[rigid-ion Morse (force field)] Al₄GeSnO₁₀ (No. 38): G_Hill = 88.14 GPa, isotropic Young's modulus in the Voigt–Reuss–Hill (VRH) scheme = 230.8 GPa, Voigt-Reuss-Hill Poisson ratio ν_VRH = 0.310, polycrystalline P-wave velocity = 8.300 km/s, polycrystalline shear wave velocity = 4.358 km/s, elastic Debye temperature θ_D = 667.6 K
[SevenNet-0 (machine-learned potential)] HgCd₄Se₂Te₃ (No. 160): G_Hill = 9.87 GPa, isotropic Young's modulus in the Voigt–Reuss–Hill (VRH) scheme = 27.16 GPa, stiffness matrix element C11 = 50.42 GPa, stiffness matrix element C12 = 29.15 GPa, stiffness matrix element C13 = 27.65 GPa, stiffness matrix element C33 = 57.28 GPa
[PBEsol] CdZrN₂ (No. 166): G_Hill = 64.06 GPa, isotropic Young's modulus in the Voigt–Reuss–Hill (VRH) scheme = 172.6 GPa, stiffness matrix element C11 = 388.0 GPa, stiffness matrix element C12 = 119.2 GPa, stiffness matrix element C13 = 105.5 GPa
[SevenNet-0 (machine-learned potential)] TaNbRu₄Pt₂ (No. 139): G_Hill = 54.72 GPa, isotropic Young's modulus in the Voigt–Reuss–Hill (VRH) scheme = 154.3 GPa, stiffness matrix element C11 = 380.9 GPa, stiffness matrix element C12 = 238.9 GPa, stiffness matrix element C13 = 253.6 GPa, stiffness matrix element C33 = 331.1 GPa